PBEsol ΔSCF on r²SCAN+rVV10 geometries gives a surface Ti atom (bonded to 3 O, and to 2 O of the adsorbate; 0.8 Å above the adsorbate-free surface's top heavy atom) beside intact adsorbed O2 on (111)-oriented TiN with O on every N site of the next growth layer and H attached to one of every three such O atoms (adsorption density 1.08 nm⁻²) (remark: its lab check passed, but had no case like this; an idealized termination; at best metastable, as a reacted form is lower; a bond of the surface opens) a core-level Ti 2p3/2 binding-energy shift (relative to the substrate's own line) of 1.10 eV.

r²SCAN ΔSCF on r²SCAN+rVV10 geometries predicts that a surface Ti atom (bonded to 8 Si, and to Cl of the adsorbate; level with the adsorbate-free surface's top heavy atom; one of 3 alike) beside reacted SiHCl3 (split into Cl2HSi (on Si and Ti) and Cl (on Ti)) on bare C54-TiSi2(001) (coverage 0.64 per nm²) (remark: its lab check passed, but had no case like this; the thin slab distorts; the surface is metastable, as it has a lower form; other products may be lower) has a core-level Ti 2p3/2 binding-energy shift (relative to the substrate's own line) of 0.58 eV, an initial-state part of the Ti 2p3/2 shift (relative to the substrate's own line) of 0.95 eV and a final-state (screening) part of the Ti 2p3/2 shift (relative to the substrate's own line) of -0.37 eV.